Formula  System  Method  Remark  Isotropic ¹⁷O hyperfine coupling a [MHz]  Axial ¹⁷O hyperfine coupling b (A∥ = a + 2b) [MHz]  Quadrupole coupling eQVzz/h of ¹⁷O [MHz]  Net spin on the atom (in its Voronoi cell) [electrons]
magnesium oxide (MgO)  B–B complex (BMg–BMg), charge +1, spin 1/2, about C2 symmetry, nucleus: O with 6 Mg at 2.01 to 2.13 Å, 4.05 Å from the atom with the most spin, mean of 2 alike  PBEsol on HSE06 geometries  this charge is never the stable one  -1.66  -0.41  -0.26  0.002